First-principles data

## lithium copper plutonium chloride Li₂CuPuCl₈ (space group P1̄)
r2SCAN+rVV10 results
calculated VBM–CBM gap: 1.04 eV

## potassium mercury arsenide KHgAs (space group P6₃/mmc)
r2SCAN+rVV10 results
ε2^inter(0.5 eV): 12
ε2^inter(0.75 eV): 8.4
ε2^inter(1 eV): 8.1
ε2^inter(1.25 eV): 7.2
ε2^inter(1.5 eV): 5.8
ε2^inter(2 eV): 4.9